DFT results

- amorphous indium gallium zinc oxide with an atomic ratio of In:Ga:Zn = 5:1:3, In atom (with a share of the trapped electrons; neighbours O at 2.07, 2.22, 2.23, 2.36 and 2.42 Å; nearest metal In at 3.01 Å; 2.06 Å from the defect) at an O vacancy (charge 0; the missing O was bonded to 4 In; nearest metals In at 1.7 Å, In at 1.9 Å, In at 2.1 Å, In at 2.6 Å and Zn at 3.2 Å): LAK on r2SCAN geometries (remark: such values missed their lab check, which had only other elements; a learned potential made the glass; it may ionize in a larger cell) ¹¹⁵In nuclear quadrupole coupling constant (C_Q) -277 MHz, electric field gradient asymmetry parameter 0.83
- hydroxylated α-cristobalite SiO2(101) with 4.9 single silanols per nm², reaction O-HfI3* + NH3 → O-HfI2(NH2)* + HI (co-reactant's ligand exchange; following O-H* + HfI4 → O-HfI3* + HI; the grafted Hf is bonded to one O and one OH of the surface), 1.63 nm² simulation cell: r2SCAN+rVV10 (remark: this method missed its lab check on barriers; a lower path may exist) E_a from the adsorbed state 1.81 eV, transition state energy with respect to the isolated reactants 0.59 eV, ΔE‡_rev (adsorbed products) 0.30 eV, effective energy barrier including the desorption step (largest climb from any state to any later state) 2.08 eV
- amorphous indium gallium zinc oxide with an atomic ratio of In:Ga:Zn = 1:1:2, O atom (of a hydroxyl; neighbours Zn at 2.01 Å (which has 4 O), Zn at 2.08 Å (5 O), In at 2.36 Å (6 O); H at 0.970 Å; 0.97 Å from the defect) at interstitial H (charge +1; as a hydroxyl; nearest metals Zn at 2.4 Å, Zn at 2.6 Å, Zn at 2.9 Å, In at 2.9 Å and In at 3.4 Å): r2SCAN with half a core hole (remark: such values missed their lab check; a learned potential made the glass) O K-edge XAS onset shift vs. the same atom in the defect-free structure 2.27 eV, O K-edge XAS centroid shift vs. the same atom in the defect-free structure 1.43 eV
- amorphous ternary oxide containing indium and zinc in a mole ratio of 1 to 3, O atom (bonded to 1 In and 3 Zn; 3.51 Å from the defect) (the higher in coupling of 2 such) at an O vacancy (charge +2; the missing O was bonded to 2 In and 2 Zn; nearest metals Zn at 1.8 Å, Zn at 2.4 Å, In at 2.6 Å, Zn at 2.6 Å and In at 2.7 Å): HSE06 on r2SCAN geometries (remark: such values missed their lab check; a learned potential made the glass) oxygen-17 quadrupolar coupling C_Q -2.13 MHz
- pristine rhodium (111) substrate, Hf atom (bonded to 3 N and 5 C) of intact adsorbed HfCp(NMe2)3, θ = 1.01 nm⁻²: RPBE ΔSCF on r2SCAN+rVV10 geometries (remark: its lab check passed, but had no case like this; its calibration, in a metal, may not carry over; less sure for a transition metal in a compound) binding energy E_b of the hafnium 4f7/2 level with respect to the Fermi energy after calibration to one experimental line 15.76 eV
- gaseous La(NH2)3: PBE0-D3(BJ) La-L bond length (L bound through N) 2.278 Å, IAO partial charge of the central La atom 1.23 e, net atomic charge of the central lanthanum atom by Bader partitioning 2.08 e
- gaseous MoCl3(OtBu)⁻, quartet, anion of: (tert-butoxo)trichloromolybdenum: PBE0-D3(BJ)//ωB97X-D3(BJ) (remark: the doublet is spin-contaminated, so the true gap may differ much) relative electronic energy of the doublet state (quartet = 0) 0.49 eV
- a shorted capacitor of tetragonal (P4mm) PbTiO3 (001) between SrO-ended SrRuO3(001) electrodes, 17 cation planes thick, ending in TiO2, cubic perovskite SrRuO3 strained to fit the film, abrupt single-domain model, with Sn in place of all the outermost cations at its top interface, polarized toward the top interface: r2SCAN+rVV10 (remark: not checked against measurements; sensitive to spin; a band edge is near the Fermi level in r2SCAN+rVV10, so carriers may spill into the film; sensitive to spin in the reference capacitor; carriers spilled into the film in r2SCAN+rVV10, so barriers and fields reflect a pinned band edge, not the interface in the reference capacitor) change in electron barrier height at the top interface relative to the stoichiometric interface 0.05 eV
- neutral Si atom interacting with a neutral Ar atom in vacuum, lowest-lying state found, classical elastic scattering, repulsive part of the interaction, vs. relative kinetic energy: scalar-relativistic Hartree-Fock (remark: not checked against measurements) σ_MT(E = 100 eV) 3.41 Å², σ_MT(E = 300 eV) 1.79 Å², σ_MT(E = 1000 eV) 0.770 Å², σ_MT(E = 3000 eV) 0.324 Å²
- interstitial O at the coincidence interface of CoAl(110) with Si-terminated 3C-SiC(111), most stable interstitial site, 0.90 nm² per solute atom, 8:11 coincidence of surface unit cells, 12.4° in-plane rotation, strain in SiC of 3.1% and -3.3%: r2SCAN meta-GGA (remark: not checked against measurements; an idealized interface, with no sites tried inside the SiC; may not be fully relaxed; the host has moments that may be an artifact; the interface was relaxed in a higher electronic state) segregation energy, E_seg, with the solute at an interstitial site in bulk CoAl as reference (negative for attraction) -4.03 eV
- N2 adsorbed on OH-terminated amorphous Al2O3 (7.2 OH nm⁻²), associative (non-dissociative) adsorption at 0.90 nm⁻²: RPBE-D3//r2SCAN+rVV10 (remark: not checked against measurements; one small patch, and a learned potential made the glass; the surface is metastable, as it has a lower form) binding energy to the surface (negative if bound) -0.15 eV
- the aqueous cleavage of the Y-O bond of Y(OH)2(H2O)-OY(OH)2(H2O) (a cluster model of Y2O3) by water, 3 further explicit waters, in pure water, hydrolysis: r2SCAN-D4/SMD//B3LYP-D4 (remark: this method missed its lab check; includes the metal's uptake of water; the metal may hold too few waters; forms with a further bridge, which can be much lower, were left out) free energy of the pre-reaction complex with respect to the isolated reactants at 25 °C -50.0 kJ/mol, ΔG_PC relative to isolated reactants (T = 25 °C) -16.8 kJ/mol
- clean (0001) surface of ruthenium, tricarbonyl(trimethylenemethane)ruthenium adsorbed on a full inhibitor layer of pentanenitrile (bound by BuCN → C5H8N* + ½ H2; 2.5 per nm²), less one molecule per cell,, 1.57 nm² periodic slab model: transition-state theory on r2SCAN+rVV10 (remark: not checked against measurements; with estimated vibrations) activation energy for molecular desorption from the Arrhenius equation at 250 °C 3.37 eV, log10 of the pre-exponential factor for molecular desorption in s⁻¹ at 250 °C 18.2, log10 k_des (k_des in s⁻¹) for desorption of the intact molecule at 150 °C -22.0, log10 k_des (k_des in s⁻¹) for desorption of the intact molecule at 250 °C -14.3, log10 k_des (k_des in s⁻¹) for desorption of the intact molecule at 350 °C -9.1
- interstitial Sn in a-SiN:H with 20 at.% H, energetically preferred site of each cell, arithmetic mean over cells: r2SCAN+rVV10 on r2SCAN geometries (remark: not checked against measurements; the glass is a bond-switching model; the guest binds to a flaw of the glass in some cells; inside a band) E(+4/+2) - E_VBM -0.42 eV
- Si3N4 on the polar faces of Al0.25Ga0.75N, N atom (bonded to 3 Si at 1.73 to 1.86 Å; 3.0 Å from the defect's centre; 3.9 Å into the amorphous Si3N4 from the interface at the N face (000-1) of Al0.25Ga0.75N) at an N vacancy (charge +3; 1.8 Å into the amorphous Si3N4 from the interface at the N face (000-1) of Al0.25Ga0.75N) in a stack: PBEsol ΔSCF on HSE06 geometries (remark: atoms' shifts narrowly missed their lab check; one small model of the interface; includes this model's interface dipole) E_B(N 1s) − ⟨E_B⟩(N 1s inside defect-free Al0.25Ga0.75N) 1.44 eV, initial-state term of the N 1s XPS chemical shift, measured from the mean peak position within the Al0.25Ga0.75N layer of the defect-free model 1.04 eV, screening part of ΔBE(N 1s) vs. avg. BE inside defect-free Al0.25Ga0.75N 0.40 eV
- Al(C2H5)3 adsorbed on Al/Ni-terminated NiAl(110): rev-vdW-DF2 adsorption zero-point energy difference, adsorbed minus free state 0.01 eV, net Bader charge of the adsorbate -0.19 e, adsorbate-induced work function change, one adsorbate per 0.94 nm² -0.32 eV, highest harmonic vibrational frequency of the adsorbate 2997 cm-1
- gaseous Cu2(C14H25N2O)2 in the saturated vapor over solid Cu2(C14H25N2O)2 (C14H25N2O has SMILES COC(=NC1CCCCC1)[N-]C1CCCCC1), P21/c phase, molecular solid, 2 formula units in each primitive cell: PBE0-D4//rev-vdW-DF2 (remark: the same calculation in rev-vdW-DF2 missed its lab check on differences between like compounds; melting and decomposition are ignored; this method overstates metal-organics' vapor pressures, on average over tenfold; a very soft mode may overstate the entropy and pressure) amount fraction at the temperature at which the equilibrium vapour pressure is 1 Torr 1
- monoclinic As2Se3 (space group P21/c), interstitial Cl: r2SCAN+rVV10 with HSE06 band edges (remark: a lower state may be missing) maximum stable charge state, q_max 1 e, lowest thermodynamically stable charge state -1 e
- gaseous LaCl2(SH)⁺, doublet, cation of: dichloro(sulfanyl)lanthanum: ωB97X-D3(BJ) highest Cl Hirshfeld spin population 0.19, Hirshfeld spin population on the sulfanyl ligand 0.80
- aqueous conversion of [MoO2(H3SiO4)(OH)(H2O)2] (distorted octahedral, singlet, ligand bound by 1 O, protonated at O ×3) to [MoO2(H3SiO4)(OH)(H2O)] (trigonal bipyramidal, singlet, ligand bound by 1 O, protonated at O ×3), balanced by liquid water; ligand, in any protonation state: silicate: PBE0-D3(BJ)/SMD//B3LYP-D4 with no outer waters (remark: not checked against measurements) standard Gibbs free energy change at 25 °C -9.6 kJ/mol
- bare Al(111), F atom (in CF; bonded to C) of reacted CF2 (split into CF (on Al) and F (on Al)), coverage 0.91 per nm²: RPBE ΔSCF on r2SCAN+rVV10 geometries (remark: its lab check passed, but had no case like this; other products may be lower) binding energy E_b of the fluorine 1s level with respect to the Fermi energy after calibration to one experimental line 685.12 eV
- pseudomorphic Os/V(100), θ = 2 ML: r2SCAN+rVV10 (remark: the slab's magnetism may be an artefact) WF 5.28 eV, shortest bond from the contact layer to a substrate V atom 2.62 Å, Bader charge per atom in the first layer -0.63 e, magnitude of the Hirshfeld spin population N↑ − N↓ per atom in the top layer 0.74 μ_B, top-layer d-band centroid relative to the Fermi energy -1.47 eV
- As3≡Ga• dangling bond near the HfO2/GaAs(110) interface, 1.0 Å into the GaAs from interface 1, the upper (110) face of GaAs against HfO2, total charge 0, reaction: Ga• + H2 → Ga-H + H: HSE06 hybrid DFT (remark: one path at one site in one model; the H2 is bound to the site; the released atom ends up bonded, not free; an end point may not be fully relaxed; not checked against measurements) initial-state energy relative to the isolated neutral dangling bond and gas-phase H2 0.44 eV, energy of the transition state with respect to the neutral dangling bond plus free H2 1.17 eV, asymptotic reaction energy (separated reactants to separated products) 1.44 eV
- gas-phase reaction Rh(Me-amd)(C2H4)2 → Rh(Me-amd)(C2H4) + C2H4, Me-amd: N,N'-dimethylacetamidinato: a collision-limit estimate on r2SCAN-D4//PBE0-D3(BJ) (remark: not checked against measurements) upper bound on log10(k∞/s⁻¹) at 200 °C -0.8, upper bound on log10(k∞/s⁻¹) at 300 °C 2.5, upper bound on log10(k∞/s⁻¹) at 400 °C 4.9
- ZB indium monophosphide, interstitial Li, charge +1, defect conc. 1E20 cm-3, w/o free-carrier scattering: HSE06 (partly with r2SCAN force constants) + T-matrix and Boltzmann transport (remark: the same calculation in r2SCAN missed its lab check on dopants that give free carriers; the defect's scattering is probably a little low) mean phonon scattering rate at 0.5 THz due solely to defect-induced IFC changes 0.0083 ns⁻¹, mean phonon scattering rate at 1 THz due solely to defect-induced IFC changes 0.24 ns⁻¹, mean phonon scattering rate at 1.5 THz due solely to defect-induced IFC changes 2.8 ns⁻¹, mean phonon scattering rate at 2 THz due solely to defect-induced IFC changes 23 ns⁻¹, mean phonon scattering rate at 3 THz due solely to defect-induced IFC changes 37 ns⁻¹
- gas-phase ion-pair formation e⁻ + HfMeCl2 → HfCl2⁺ + CH3⁻ + e⁻: r2SCAN-D4//ωB97X-D3(BJ) (remark: not checked against measurements) minimum energy thermochemically required for the reaction at 0 K 10.66 eV
- reaction BClI2(g) → BI2(g) + Cl(g): r2SCAN-D4//ωB97X-D3(BJ) (remark: not checked against measurements) bond dissociation energy at 0 K 4.80 eV
- wurtzite Al0.67Sc0.33N with Ca on 8.33% of the cation sites and O on 8.33% of the anion sites, stress-free, one quasi-random Al28Sc16Ca4N44O4 cell, lowest unconstrained path found for polarization reversal in 48 formula units: r2SCAN+rVV10 volume per cation at the transition state 23.74 Å^3, c/a at the transition state 1.422, theoretical band gap (at the transition state) 2.54 eV
- a stack of α-In2Se3 (fourfold side up), α-In2Se3 (fourfold side down) and α-In2Se3 (fourfold side down) (bottom to top) in AcBbA CbBaC AbBcA stacking, sites lettered from the bottom, anions in capitals: DFT-LDA (remark: not checked against measurements; rough, as the gap is nearly or fully closed) difference in mean electrostatic potential at the atomic sites (layer 2 minus layer 1, counted from the bottom) 153.3 mV, difference in mean electrostatic potential at the atomic sites (layer 3 minus layer 2, counted from the bottom) -915.7 mV
- RuAl (CsCl structure) Σ3 (112)[1-10] STGB containing Si substituted for Ru, 4.59 at/nm² of solute: PBEsol + Landauer transport (remark: the same calculation in r2SCAN missed its lab check on pure metals' clean boundaries; the solute changed the boundary's structure; may not be converged) solute-induced increase in specific grain boundary resistance 1.34 fΩ m², RA product 1.96 fΩ m², R̄ 72.9 %, conductance per area from the Landauer formula 0.3711 ×10¹⁵ S/m²
- amorphous In-Ga-Zn oxide (In:Ga:Zn = 1:1:4), O atom (bonded to 2 In and 1 Zn; 2.84 Å from the defect) at an O vacancy holding two H (charge +2; as one H on metal and a hydroxyl; the missing O was bonded to 1 In and 3 Zn; nearest metals Zn at 1.9 Å, Zn at 2.0 Å, Zn at 2.4 Å, In at 2.6 Å and Ga at 3.1 Å): LAK on r2SCAN geometries (remark: such values missed their lab check; a learned potential made the glass) oxygen-17 quadrupolar coupling C_Q 5.58 MHz
- amorphous indium gallium zinc oxide with an atomic ratio of In:Ga:Zn = 5:1:6, 36 Zn atoms, defect-free, melt-quenched sample 3: r2SCAN meta-GGA (remark: not checked against measurements; a learned potential made the glass) mean initial-state Zn 1s BE shift of the 29 atoms with 4 O nearest neighbors (vs. the overall Zn mean) 0.03 eV, mean initial-state Zn 1s BE shift of the 7 atoms with 5 O nearest neighbors (vs. the overall Zn mean) -0.13 eV